DFT results

Calculations on Ba<sub>3</sub>Sr<sub>4</sub>In<sub>4</sub> [Immm, #71] with r²SCAN yield a states at the Fermi level of 0.79 per eV per atom. With r²SCAN, we obtain for MgMn<sub>6</sub>Sn<sub>6</sub> [P6/mmm, #191] a states at the Fermi level of 0.41 per eV per atom.